DFT results

At the r2SCAN level, Cu impurity at the Σ5 (210)[001] symmetric tilt grain boundary in face-centered cubic Ir (one solute atom per 0.83 nm²) (remark: this method missed its lab check) shows a lowest segregation energy, referenced to a substitutional site in bulk Ir (negative values favour segregation) of -0.21 eV.